r²SCAN predicts that Ti4NiPt in P4/mmm has an a-axis length of 3.075 Å, a cell length c of 9.645 Å, a ρ$_{calc}$ of 8.109 g/cm^3, a mean distance to the closest neighbouring atom of 2.671 Å and a mean bond length at the Pt site for 8-fold coordination of 2.715 Å. r²SCAN gives tetragonal Ta-Nb-Mo compound Ta$_4$NbMo$_5$ in P4/mmm an a-axis length of 3.217 Å, a cell length c of 16.09 Å, a ρ$_{calc}$ of 12.93 g/cm^3, a mean distance to the closest neighbouring atom of 2.785 Å and a shortest interatomic distance of 2.784 Å. r²SCAN gives Si substituting for Sn in Cu2ZnSnS4 in I-42m (1 in 4) an a-axis length of 5.359 Å, a cell length c of 10.77 Å, a ⟨d⟩ from the doped site to its 4 NNs of 2.174 Å and a volume change per atom of -2.462 %. r²SCAN gives a Se dopant on a Sb site in monoclinic Zn$_2$Si$_2$As$_3$Sb in C2 (1 out of 4) an a-axis length of 12.43 Å, a b-axis lattice constant of 5.659 Å, a cell length c of 5.747 Å, a ⟨d⟩ from the doped site to its 4 NNs of 2.536 Å and a volume change per atom of -0.751 %. r²SCAN gives tetragonal Y-Pd-In compound Y$_5$Pd$_4$In in P4/mmm an a-axis length of 3.521 Å and a cell length c of 18.12 Å. r²SCAN+D3(BJ) predicts that a Sb dopant on a Sn site (site 2 of 4) in trigonal PtSn$_4$S$_8$Se$_2$ in P3m1 (8.33% Sb-doped) has an a-axis length of 3.673 Å, a cell length c of 29.27 Å, a ⟨d⟩ from the doped site to its 6 NNs of 2.627 Å and a volume change per atom of 0.323 %. r²SCAN gives In substituting for Zn in Zn2SiO4 in I-42d (1 in 12) an a-axis length of 7.084 Å, a cell length c of 6.464 Å, a ⟨d⟩ from the doped site to its 4 NNs of 2.131 Å and a volume change per atom of 2.389 %. r²SCAN gives a Si dopant on an Al site in orthorhombic AlYGeO$_5$ in Pbam (1 out of 4) an a-axis length of 7.149 Å, a b-axis lattice constant of 8.411 Å, a cell length c of 5.622 Å, a ⟨d⟩ from the doped site to its 6 NNs of 1.802 Å and a volume change per atom of -0.201 %. HSE gives a Sb dopant on a Ge site in rhombohedral Sc$_2$MgGeO$_6$ in R3 (25% Sb-doped) an a-axis length of 5.219 Å, a cell length c of 13.86 Å, a ⟨d⟩ from the doped site to its 6 NNs of 2.104 Å and a volume change per atom of 3.068 %. r²SCAN gives a Hg dopant on a Cd site in rhombohedral Cd$_2$Zn$_3$O$_5$ (cadmium zinc oxide) in R-3m (1 out of 8) an a-axis length of 3.130 Å, a cell length c of 39.03 Å, a ⟨d⟩ from the doped site to its 6 NNs of 2.387 Å and a volume change per atom of 0.546 %. r²SCAN predicts that a Li dopant on a Zn site in tetragonal W-Ir-Zn compound W$_2$Ir$_3$Zn in P4/mmm (1 out of 4) has an a-axis length of 2.803 Å, a cell length c of 10.99 Å, a ⟨d⟩ from the doped site to its 12 NNs of 2.695 Å and a volume change per atom of -0.614 %. r²SCAN predicts that monoclinic Hg$_3$STe$_2$ in C2 has an a-axis length of 7.829 Å, a b-axis lattice constant of 4.685 Å and a cell length c of 10.10 Å. r²SCAN gives a W dopant on a Nb site (next to 4 Mo and 4 Rh) in orthorhombic Nb-Mo-Rh compound Nb$_4$Mo$_3$Rh in Pmmm (1 out of 16) an a-axis length of 3.218 Å, a b-axis lattice constant of 4.546 Å, a cell length c of 8.987 Å, a ⟨d⟩ from the doped site to its 8 NNs of 2.733 Å and a volume change per atom of -0.357 %. r²SCAN+D3(BJ) predicts that Sn2SSe3 in P1 has an a-axis length of 3.787 Å, a b-axis lattice constant of 6.553 Å and a cell length c of 12.90 Å. r²SCAN predicts that Mn substituting for Al in Pt3Al in I4/mcm (1 in 8) (remark: doubtful: the cell's symmetry or starting geometry may have kept it from a lower structure) has an a-axis length of 5.501 Å, a cell length c of 7.798 Å, a ⟨d⟩ from the doped site to its 12 NNs of 2.769 Å and a volume change per atom of 0.011 %. r²SCAN gives K substituting for Sr in SrY2O4 in I41/amd (1 in 4) an a-axis length of 6.947 Å, a cell length c of 9.816 Å, a ⟨d⟩ from the doped site to its 4 NNs of 2.525 Å and a volume change per atom of 1.317 %. r²SCAN gives monoclinic Ru$_3$Al$_2$Ge (ruthenium aluminum germanide) in P2/m an a-axis length of 4.220 Å, a b-axis lattice constant of 2.987 Å, a cell length c of 6.669 Å, a ρ$_{calc}$ of 8.948 g/cm^3, a mean distance to the closest neighbouring atom of 2.562 Å and a mean bond length at the Ge site for 8-fold coordination of 2.564 Å. r²SCAN gives a Ge dopant on an In site (site 2 of 2) in orthorhombic GaIn$_4$B$_2$As$_7$ in Imm2 (1 out of 8) an a-axis length of 3.944 Å, a b-axis lattice constant of 28.48 Å, a cell length c of 5.633 Å, a ⟨d⟩ from the doped site to its 4 NNs of 2.507 Å and a volume change per atom of -0.962 %. r²SCAN gives tetragonal Ca-Pd-Ag compound CaPd$_2$Ag$_4$ in I4/mmm an a-axis length of 6.916 Å and a cell length c of 5.413 Å. r²SCAN predicts that an In dopant on a Sn site in NiAs-type CuSn (6.25% In-doped) has an a-axis length of 4.130 Å, a cell length c of 5.035 Å, a ⟨d⟩ from the doped site to its 6 NNs of 2.716 Å and a volume change per atom of -0.066 %. r²SCAN gives an Ag dopant on a Mg site in tetragonal KMg$_4$Sb$_3$ (potassium magnesium antimonide) in P4/mmm (1 out of 16) an a-axis length of 4.679 Å, a cell length c of 11.07 Å, a ⟨d⟩ from the doped site to its 9 NNs of 3.133 Å and a volume change per atom of -1.363 %. r²SCAN predicts that monoclinic Sn-Pt-Al compound SnPt$_7$Al$_4$ in Cm (two widely spaced dopants) has an a-axis length of 10.92 Å, a b-axis lattice constant of 8.176 Å, a cell length c of 9.683 Å and a shortest Sn···Sn pair distance d$_{min}$ of 3.928 Å. r²SCAN gives a Bi dopant on a Se site in tetragonal Ag$_2$CdSnSe$_4$ (silver cadmium tin selenide) in I-42m (1 out of 20) an a-axis length of 6.012 Å, a cell length c of 12.52 Å, a ⟨d⟩ from the doped site to its 4 NNs of 2.882 Å and a volume change per atom of 0.880 %. HSE gives monoclinic BaScAuTe$_3$ (barium scandium gold telluride) in P2$_1$/m an a-axis length of 8.817 Å, a b-axis lattice constant of 4.380 Å, a cell length c of 10.05 Å, a ρ$_{calc}$ of 6.776 g/cm^3, a mean distance to the closest neighbouring atom of 2.956 Å and a lattice parameter β (conventional cell) of 105.9 degrees.